Simulation summary

With GGA-PBEsol, we obtain for a (100)-oriented slab of Al8Cu (~8 Å thick ({110} of the parent cubic lattice), outermost Al replaced by Ti) a work function of 3.66 eV.

Calculations on Al5Ga2GeSb8 (P1, #1) (two solute atoms near each other) with r²SCAN+D3(BJ)-ATM yield an interaction energy of the pair (negative for attraction) of -0.041 eV.